Calculated properties

## clean Ru(0001), Cl atom (bonded to 3 Ru of the surface; one of 3 alike) of reacted MoOCl4 (split into ClMoO (on Ru) and 3 × Cl (on Ru)), coverage 0.99 per nm²
r²SCAN ΔSCF on r²SCAN+rVV10 geometries results
remark: not checked against measurements; other products may be lower
Cl 2p3/2 binding energy plus the adsorbate-free surface's work function minus the 2p3/2 binding energy of Cl bonded to Mo in gaseous MoOCl<sub>4</sub>: -1.91 eV
Cl 2p3/2 binding-energy shift excluding final-state relaxation, relative to Cl bound to Mo in gaseous MoOCl<sub>4</sub> and aligned to the vacuum level by adding the adsorbate-free work function: 0.59 eV
Cl 2p3/2 BE shift due to final-state effects, referenced to Cl bound to Mo in MoOCl<sub>4</sub> vapor (WF of the adsorbate-free surface added to the BE): -2.50 eV